Computed values

reaction 1/2 [RhCl(CO)2]2(g) + 1/3 NH3(g) → Rh(s) + 2 CO(g) + 1/6 N2(g) + HCl(g); rev-vdW-DF2 (remark: this method missed its lab check, putting depositions too far uphill); electronic contribution to the reaction energy: 1.88 eV; ΔG at 200 °C with each gas at 1 bar: 0.12 eV; ΔG at 300 °C with each gas at 1 bar: -0.19 eV; ΔG at 400 °C with each gas at 1 bar: -0.51 eV
polar orthorhombic (Pca21) HfO2 with Sc on 3.12% of the cation sites and Ta on 3.12% of the cation sites, σ = 0, Hf30ScTaO64 SQS (one configuration), monodomain, direction 1 = longest axis, direction 3 = +P defined from the fluorite structure; r2SCAN meta-GGA (remark: not checked against measurements); d33: -1.5 pm/V; d31: -4.0 pm/V; d32: -1.7 pm/V; d15: -3.4 pm/V; d24: 6.6 pm/V; d33,f with in-plane substrate clamping, along c: -3.12 pm/V
gaseous InMe2(SiH3)⁺, doublet, cation of: dimethyl(silyl)indium; ωB97X-D3(BJ); ZPVE: 2.590 eV
initially bare Ni(111), after adsorbing 6.4 S per nm², reaction 1/2 S2(g) → S(surface), 0.62 nm² cell; r²SCAN+rVV10 (remark: this method missed its lab check; its electronic state is in doubt); mean reaction energy between zero coverage and this coverage: -2.76 eV; mean differential reaction energy over the coverage step from 4.8 per nm² to this coverage: -2.35 eV